crystal	system	functional	remark	result
Mo thermal ALD on Mo(110) with MoI₄ as the precursor and N₂H₄ as the co-reactant	doses: 10 Pa for 2 s then 100 Pa for 10 s, with 5 s purges	a mean-field microkinetic model on r²SCAN+rVV10//rev-vdW-DF2 (worse than guessing on published processes)	this model missed its lab check; saturation is unsure, as dense layers rebuild the surface; no growth of Mo, with solid MoN favoured; that may be false, as this functional puts deposition too far uphill; not yet steady	net GPC (Mo, 100 °C) 0.00 atoms/nm²
thermal ALD of MoSi2 on Si-terminated hexagonal MoSi2(10-11) from MoO2Cl2, then SiH3Cl	doses: 10 Pa for 2 s then 100 Pa for 10 s, with 5 s purges	a mean-field microkinetic model on RPBE//rev-vdW-DF2 (worse than guessing on published processes)	this model missed its lab check; some by-products' volatility is assumed; saturation is unsure, as dense layers rebuild the surface; no growth of MoSi2, with solid SiO2 favoured; that may be false, as this functional puts deposition too far uphill	net GPC (Mo, 100 °C) 0.00 atoms/nm²; net GPC (Si, 100 °C) 0.00 atoms/nm²; net GPC (Mo, 200 °C) 0.00 atoms/nm²; net GPC (Si, 200 °C) 0.00 atoms/nm²; net GPC (Mo, 400 °C) 0.022 atoms/nm²; net GPC (Si, 400 °C) 0.044 atoms/nm²